compound & method & remark & log10 of the site-normalized forward rate constant in s⁻¹ at unit coverages, 200 °C & log10 of the site-normalized forward rate constant in s⁻¹ at unit coverages, 300 °C & log10 of the site-normalized forward rate constant in s⁻¹ at unit coverages, 400 °C & log₁₀(k_−1/s⁻¹), reverse step, per site with θ = 1 for each reacting adsorbate, T = 300 °C \\
\hline
the reaction CHC(C)O* + O* → CC(C)O* + OH* on Ru(10-15) & harmonic transition-state theory on optB88-vdW//rev-vdW-DF2 & the same calculation in rev-vdW-DF2 missed its lab check on barriers & -3.9 & -0.8 & 1.3 & 2.7 \\